Computed values

- Ba4Mg5Y [P4/mmm]: DFT (PBEsol) density of states N(E) averaged over approximately E_F ± 0.2 eV 0.873 states/eV per atom, arithmetic mean of the Voigt and Reuss shear moduli 12.63 GPa, Hill Young's modulus E_H 31.58 GPa, elastic modulus C11 27.27 GPa, elastic modulus C12 17.31 GPa, elastic modulus C13 17.63 GPa
- RbAgS3 [C2/c], (001) surface, 14.0 Å film: DFT (r2SCAN) electron affinity χ 3.1 eV
- CaRu6P4 [P-6m2], neutral N interstitial, 33-atom cell, from the pure elements: PET-MAD-S 1.6 (machine-learned potential) E_f 1.6 eV
- LaMn6Sn4Ge2 [P6/mmm], (10-11) surface plane, 8.1 Å film: DFT (r2SCAN) (remark: doubtful) surface energy γ 0.9 J/m^2
- ordered ZrS0.4Se1.6 [P-1], As_S center, 1 in 4: HSE06+D3(BJ) (remark: doubtful: it includes the strain energy of another functional's geometry) substitutional energy 2.8 eV
- MnB2SnO6 [R-3], neutral Sn vacancy, 40-atom cell: DFT (LDA) total spin moment m_s of the cell 16 μB, highest spin magnetic moment among all atomic sites 4.135 μB
- GeGaSbSe [P3m1], sheet, 2 layers: MS1 harmonic average of the effective mass of holes over crystal directions 0.141 mₑ
- SnZrBr6 [R-3]: DFT (LDA) (remark: doubtful: it includes the strain energy of another functional's geometry) E_form -1.4 eV/atom